Simulation summary

crystal & system & functional & remark & calculated largest energy gap near the Fermi level [eV] \\
\hline
ferropseudobrookite (iron dititanate) & N substitutional on O (NO) (next to 1 Fe and 3 Ti), 1 in 30 & HISS & doubtful & 1.530 \\